First-principles data

Compound  Space group  Case  Method  Result
Rh-Pt-Al compound RhPtAl2  P4/mmm, #123  -  SevenNet-l3i5 (machine-learned potential)  mean atomic volume 14.2 Å3/atom
tungsten molybdenum oxide (W2MoO9)  P-3m1, #164  biaxial ε_∥ = +3%, (0001) plane  DFT (PBE)  mean atomic volume 14.4 Å3/atom
ordered CdTe0.75Se0.25  P-43m, #215  -  DFT (PBEsol)  electron band mass 0.05 m_0
zincblende Si0.5Ge0.5  F-43m, #216  biaxial ε_∥ = +1.6%, (110) plane  PET-MAD-S 1.6 (machine-learned potential)  E_strain 5.445 meV per atom; average of the two in-plane principal stresses (tension taken as positive) 2.549 GPa